DFT results

When a freestanding sheet of ordered NbWTe₁.₅Se₂.₅ is calculated with r2SCAN meta-GGA (remark: doubtful: it includes the strain energy of another functional's geometry), the mixing energy relative to isostructural NbWSe₄ and NbWTe₄ sheets is 15.67 meV/atom.